PBEsol predicts that ordered PtGe0.5Si0.5 [Pm] has an a of 5.684 Å, a b-axis lattice constant of 3.635 Å, a lattice constant c of 12.04 Å, a crystallographic density Dx of 13.11 g/cc, an average nearest-neighbor distance of 2.449 Å and an angle between the a and c axes of the conventional cell of 90.19 degrees.
TPSS gives PbZrO2Se [P4/mmm] a calculated direct band gap of 1.148 eV.
PET-OMat-S (machine-learned potential) predicts that ordered Al0.75Ga0.25N [Pm-3m] (at 4 gigapascals) (remark: without LO-TO splitting) has a top zone-centre optical mode of 672 cm-1.
PBE predicts that Pb2ZrHfO6 [R3m] has a Voigt–Reuss–Hill shear modulus of 56.52 GPa, a polycrystalline Young's modulus (Hill) of 147.2 GPa, an energy per atom referenced to the Cm structure of -0.30 meV atom⁻¹, an isotropic Poisson ratio (VRH) of 0.302 and a longitudinal sound velocity vl (polycrystalline) of 4.777 km s⁻¹.